Simulation summary

| Formula | Symmetry | Case | experiment | Functional | Result |
|---|---|---|---|---|---|
| orthorhombic yttrium orthoaluminate | - | - | - | diffusion Monte Carlo on cohesion (with LDA's fixed nodes, against r2SCAN) | ΔE_coh (DMC − DFT) 0.09 eV/atom |
| rhodochrosite (manganese(II) carbonate) | R-3c | - | formation enthalpy -208.6 kcal/mol (crystalline) | DFT (PBE) | enthalpy of formation -1.41 eV/atom |
| monoclinic Li2SnV3O8 | Cc | - | - | r2SCAN+U | volume per atom 10.3 A^3/atom |
| NbNiP2 | Pnma | - | - | DFT (PBE) | enthalpy of formation -0.77 eV/atom |
| tetragonal Tl2ZnBr4 | P42/mcm | - | - | DFT (r2SCAN) | mass per unit volume 5.74 g/cc; ΔE vs. competing phases 35 meV/atom; E_coh 2.57 eV/atom |
| trigonal Rb3Fe2Cl9 | P-3m1 | - | - | r2SCAN+U+rVV10 | volume per atom 25.4 A^3/atom |
| monoclinic ZnPt(CN)3 | C2/m | - | - | DFT (r2SCAN) | volume per atom 16.3 A^3/atom |
| tetragonal vanadyl molybdate | P4/n | - | - | DFT (PBEsol) | frontier d bandwidth W_d 0.78 eV; largest transfer integral within the frontier d-band manifold 0.094 eV; dimensionality of the strong-hopping network 2; spread of the on-site energies of the frontier d orbitals 0.00 eV |
| monoclinic Li9BN4 | C2/m | - | - | DFT (r2SCAN) | volume per atom 9.6 A^3/atom |
| monoclinic KAu2F7 | C2/c | - | - | DFT (r2SCAN) | calculated E_gap 2.35 eV |
| orthorhombic KYSn | Pnma | spin-unpolarized | - | DFT (PBE) | mass per unit volume 3.80 g/cc; E_coh 3.09 eV/atom |
| rhombohedral PaOF3 | R3m | - | - | hybrid DFT (HSE06) | calculated E_gap 5.27 eV |
| TlYSe2 | R-3m | - | - | DD-r2SCANH with spin-orbit coupling | calculated E_gap 2.00 eV |
| cubic Cs4Au3I13 | Im-3 | - | - | DFT (PBEsol) | magnetization M 0.00 Bohr magnetons per atom |
| tetragonal IrAu3Be2 | P4/mmm | - | - | DFT (r2SCAN) | G 50 GPa; elastic modulus 136 GPa |
| tetragonal BaPt2Ge2 | I4/mmm | - | - | DFT (r2SCAN) | mass per unit volume 9.91 g/cc; E_coh 5.00 eV/atom; electronic DOS g(E_F) 0.49 per eV per atom |
| GdPd2Au | P4/mmm | - | - | DFT (r2SCAN) | magnetization M 0.00 Bohr magnetons per atom |
| hexagonal SrMnOS | P63mc | - | - | DFT (r2SCAN) | calculated E_gap 2.27 eV |
| monoclinic Na3Ga5O9 | C2 | - | - | DFT (r2SCAN) | enthalpy of formation -1.97 eV/atom |
| orthorhombic BaZnS2 | Pnma | - | - | DFT (PBE) | mass per unit volume 4.38 g/cc; ΔE vs. competing phases 33 meV/atom; E_coh 3.73 eV/atom |
| orthorhombic Ti2Ni5Pt | Cmcm | - | - | DFT (PBE) | volume per atom 12.5 A^3/atom |
| Ba2BeIrO6 | P-3m1 | - | - | DFT (r2SCAN) | magnetization M 0.00 Bohr magnetons per atom |
| rhombohedral Eu6TeO12 | R-3 | - | - | DFT (r2SCAN) | volume per atom 14.4 A^3/atom |
| tetragonal Li2BaS2 | I4/mmm | - | - | DFT (r2SCAN) | magnetization M 0.00 Bohr magnetons per atom |